At the HISS level, Cs2GeCl5Br (space group I4mm) (ε_[110] = +0.8%, uniaxial) shows a calculated VBM–CBM gap of 3.86 eV.
According to DFT (PBEsol), ZrFe5 intermetallic (space group F-43m) has a mean density of states in a window of roughly ±0.4 eV centred on EF of 0.931 states/eV per atom, a degree of spin polarisation around EF of -26.54 %, an arithmetic mean of the Voigt and Reuss shear moduli of 87.60 GPa, a modulus of elasticity (Hill average) of 226.6 GPa, a single-crystal elastic constant C11 of 281.4 GPa and a single-crystal elastic constant C12 of 133.4 GPa.
At the WC level, W2Ti2Si3Ge (space group Pm) shows a mean density of states in a window of roughly ±0.2 eV centred on EF of 0.484 states/eV per atom.
According to DFT (PBEsol), ScAlN2 (space group R-3m) (at 12 GPa) has a calculated VBM–CBM gap of 0.59 eV.